Calculated properties

Formula & System & Theory & Remark & Log10 of an upper bound on the high-pressure rate constant in s⁻¹ (200 °C) & Log10 of an upper bound on the high-pressure rate constant in s⁻¹ (300 °C) & Log10 of an upper bound on the high-pressure rate constant in s⁻¹ (400 °C) \\
\hline
gas-phase reaction BMe2F → BMeF + Me & - & a collision-limit estimate on CCSD(T)//PBE0-D3(BJ) & not checked against measurements & -29.7 & -21.3 & -15.3 \\
gas-phase reaction AlBr3 → AlBr2 + Br & - & a collision-limit estimate on PBE0-D3(BJ) & not checked against measurements & -26.5 & -18.9 & -13.5 \\
gas-phase reaction Zr(NEtMe)(OMe)3 → Zr(NEtMe)(OMe)2 + OMe & - & a collision-limit estimate on ωB97M-V//PBE0-D3(BJ) & not checked against measurements & -32.1 & -23.1 & -16.7 \\
the gas-phase reaction NH2I → NH2 + I & - & a collision-limit estimate on ωB97M(2)//PBE0-D3(BJ) & not checked against measurements & -4.1 & -0.6 & 1.9 \\
gas-phase reaction GeMe3(OEt) → GeMe2(OEt) + Me & - & a collision-limit estimate on ωB97M(2)//PBE0-D3(BJ) & not checked against measurements & -18.8 & -12.2 & -7.6 \\
gas-phase reaction GeMe(NMe2)3 → GeMe(NMe2)2 + NMe2 & - & a collision-limit estimate on CCSD(T)//PBE0-D3(BJ) & not checked against measurements & -14.7 & -8.5 & -4.2 \\
the gas-phase reaction NbF5(NHMe2) → NbF5 + HNMe2 & - & a collision-limit estimate on CCSD(T)//PBE0-D3(BJ) & not checked against measurements & 2.6 & 5.3 & 7.2 \\
gas-phase reaction CoCp(CO)(CNMe) → CoCp(CO) + CNMe & CNMe: methyl isocyanide & a collision-limit estimate on PBE0-D3(BJ) & not checked against measurements & 3.3 & 5.9 & 7.8 \\
gas-phase reaction Ti(NH2)2(NMe2)2 → Ti(NH2)(NMe2)2 + NH2 & - & a collision-limit estimate on CCSD(T)//PBE0-D3(BJ) & not checked against measurements & -23.3 & -16.1 & -11.0 \\
the gas-phase reaction BCl(NH2)2 → B(NH2)2 + Cl & - & a collision-limit estimate on ωB97M(2)//PBE0-D3(BJ) & not checked against measurements & -40.2 & -30.2 & -23.2 \\
the gas-phase reaction Sr(OiPr)2 → Sr(OiPr) + OiPr & - & a collision-limit estimate on ωB97M-V//PBE0-D3(BJ) & not checked against measurements & -24.7 & -17.1 & -11.8 \\
the gas-phase reaction HfCl4(SMe2) → HfCl4 + Me2S & - & a collision-limit estimate on r²SCAN-D4//PBE0-D3(BJ) & not checked against measurements & 9.9 & 11.3 & 12.2 \\
the gas-phase reaction InMe2(NC4H8) → InMe2 + NC4H8 & NC4H8: pyrrolidino & a collision-limit estimate on CCSD(T)//PBE0-D3(BJ) & not checked against measurements & -10.0 & -4.8 & -1.2 \\
gas-phase reaction Zr(MeCp)2Me(OMe) → Zr(MeCp)2Me + OMe & - & a collision-limit estimate on ωB97M-V//PBE0-D3(BJ) & not checked against measurements & -26.9 & -18.8 & -13.1 \\
gas-phase reaction SbPh3 → SbPh2 + Ph & - & a collision-limit estimate on ωB97M-V//PBE0-D3(BJ) & not checked against measurements & -11.7 & -6.1 & -2.2 \\
gas-phase reaction BiEt3 → BiEt2 + Et & - & a collision-limit estimate on CCSD(T)//PBE0-D3(BJ) & not checked against measurements & -2.3 & 1.6 & 4.4 \\
gas-phase reaction SiCl(NH2)3 → Si(NH2)3 + Cl & - & a collision-limit estimate on CCSD(T)//PBE0-D3(BJ) & not checked against measurements & -37.3 & -27.8 & -21.2 \\
gas-phase reaction [SiCl2]2 → 2 SiCl2 & - & a collision-limit estimate on r²SCAN-D4//PBE0-D3(BJ) & not checked against measurements & 6.3 & 8.3 & 9.7 \\
gas-phase reaction In(acac) → In + acac & acac: acetylacetonato & a collision-limit estimate on ωB97M(2)//PBE0-D3(BJ) & not checked against measurements; spin-orbit coupling is treated only roughly & -24.7 & -17.5 & -12.3 \\
gas-phase reaction ZrF2Cl2 → ZrF2Cl + Cl & - & a collision-limit estimate on CCSD(T)//PBE0-D3(BJ) & not checked against measurements & -36.1 & -26.9 & -20.4 \\
the gas-phase reaction GeMe2Cl2 → GeMe2Cl + Cl & - & a collision-limit estimate on CCSD(T)//PBE0-D3(BJ) & not checked against measurements & -28.4 & -20.4 & -14.8 \\
gas-phase reaction Ir(acac)(C4H6) → Ir(C4H6) + acac & C4H6: butadiene, acac: acetylacetonato & a collision-limit estimate on ωB97M(2)//PBE0-D3(BJ) & not checked against measurements & -36.1 & -26.1 & -19.0 \\
gas-phase reaction RhI3 → RhI2 + I & - & a collision-limit estimate on ωB97M(2)//PBE0-D3(BJ) & not checked against measurements; a ground state's spin is unsure & -5.2 & -1.4 & 1.2 \\
gas-phase reaction TiEt → Ti + Et & - & a collision-limit estimate on ωB97M-V//PBE0-D3(BJ) & not checked against measurements; a ground state's spin is unsure & -3.2 & 0.2 & 2.6 \\